Calculated properties

substrate-free HfO2 film 6 cation layers thick, cut parallel to the (010) plane of the antipolar Pbca crystal, Miller indices referred to a 10.0 × 5.2 × 5.0 Å cell, 2 HF adsorbed per 50 Å² surface cell on each side
functional: r2SCAN+rVV10
remark: not checked against measurements; the bare film is only metastable
adsorption energy per HF relative to the bare film (negative if favorable): -2.989 eV

vacuum-separated Hf0.5Zr0.5O2 (001) slab containing 6 cation planes and constructed from the tetragonal structure (space group P42/nmc), indexed with a = 3.6 Å, b = 3.6 Å, c = 5.2 Å, alternating Hf/Zr layers, coverage of 2 HCl per 26 Å² surface cell on each side
functional: one-shot HSE06 on r2SCAN+rVV10 orbitals and geometries
remark: not checked against measurements; the bare film is only metastable
adsorption energy per HCl relative to the bare film (negative if favorable): -1.099 eV